DFT results

Zn6IrCaBa in P3m1, no. 156 was studied in BLYP, where its DOS within ~0.2 eV of EF equals 0.433 states/eV per atom.

Within DFT (r2SCAN), AlAu7 in P-1, no. 2 is found to have a DOS within ~0.2 eV of EF of 0.261 states/eV per atom.

InCuPdTa in F-43m, no. 216 was studied in DFT (PBEsol), where its DOS within ~0.2 eV of EF equals 0.491 states/eV per atom, its average electron speed at the Fermi level equals 4.397 10⁵ m/s, its G_VRH equals 38.93 GPa, its E_VRH equals 108.8 GPa, its elastic constant C11 equals 190.0 GPa and its elastic constant C12 equals 170.8 GPa.

Within HISS, Pd4NiAuSn2 in Pmmm is found to have a DOS within ~0.2 eV of EF of 0.284 states/eV per atom.